Compound	Space group	Theory	Elastic stiffness c33 [GPa]	Elastic stiffness c44 [GPa]	Isotropically averaged Drude plasma energy [eV]	Free-carrier plasma energy in the ab plane [eV]	Drude ħω_p (c-axis component) [eV]	Mean ρ$_0$ × λ over crystal directions [10⁻¹⁶ Ω m²]
tetragonal SnYMg$_2$N	P4/mmm	GGA-PBEsol	209.4	70.78	1.645	1.878	1.032	105.6